Calculated properties

According to BEEF-vdW on rev-vdW-DF2 geometries, an ordered monolayer of the phosphonic acid C6H7O3P (R-PO(OH)2 → RPO3H* + H*, R = phenyl, H* on a surface anion) on bare (110)-oriented RuO2 surface (areal density 5.1 nm⁻², 2-molecule supercell) (remark: not checked against measurements; r2SCAN+rVV10's magnetism here may be an artefact) has a work function Φ of the uncoated substrate of 5.78 eV.
According to HISS, rhenium replacing aluminum in wurtzite AlN (total spin moment of 1 μB in the -1 charge state and 0 μB in the -2 charge state, with a metastable structure in the -1 charge state) (remark: a lower electronic state was found; such values missed their lab check) has a 0 K emission peak width (FWHM) for capture of a VBM hole by the -2 charge state of 0.48 eV.
According to rev-vdW-DF2, the band of the symmetric Ru-C stretch of CH bonded to two C and Ru (mixed with the symmetric Mo-Ru stretch of Ru bonded to five C and four Mo; one mode per cell) at the reacting site after the step RuCp2 → Ru(C5H5)* + C5H5* on bare Mo(110) (1.1 nm² cell) (remark: the product may have lower forms) has an average length of the stretching bonds of 2.315 Å.
According to r2SCAN+rVV10, a surface Pd atom (bonded to 9 Pd, and to O of the adsorbate; 0.1 Å above the adsorbate-free surface's top heavy atom) beside intact adsorbed MeOH on clean Pd(111) (coverage 0.95 × 10¹⁴ cm⁻²) has a shortest Pd-Pd bond distance of 2.76 Å, a length of the longest palladium–palladium bond of 2.79 Å and a length of the Pd-O bond to the adsorbed species of 2.28 Å.
At the r2SCAN+rVV10 level, a top Al atom (originally bonded to 3 O) carrying 3 OCH3 (the surface has 3 H on its O atoms) on bare α-Al2O3(0001) (1.37 nm² cell) shows an Al atom outward displacement of 1.09 Å.
At the CCSD(T)//ωB97X-D3(BJ) level, the gas-phase dissociative electron attachment e⁻ + Si(nPr)(OMe)3 → Si(nPr)(OMe)2 + OCH3⁻ (remark: not checked against measurements) shows a thermodynamic threshold (T = 0 K) of 3.79 eV.
According to optB88-vdW//rev-vdW-DF2, the reaction HCOOH* → HCOO* + H* on Ir(111) precovered with 1.9 (EtCp) per nm² (1.61 nm² cell) (remark: not checked against measurements) has a Δ_rE for separately adsorbed species of -0.50 eV.
At the r2SCAN+rVV10//rev-vdW-DF2 level, the reaction H2* → 2 H* on Si-terminated PtSi(011) (axes b < a < c) precovered with 15.8 Si per nm² (cell cross-section 1.58 nm^2) (remark: the same calculation in rev-vdW-DF2 missed its lab check on clean surfaces' barriers; the search may have missed a lower arrangement of the layer; the clean surface was searched harder than the layer) shows a transition-state destabilization relative to the clean surface, both energies referenced to the gas (positive = less stable) of 0.30 eV.